Formula  Space group  Case  Theory  Energy of substitution [eV]
rhombohedral Y5C  R-3m, #166  phosphorus atom occupying a carbon lattice site (PC), 1 in 4  DFT-PBEsol  -1.64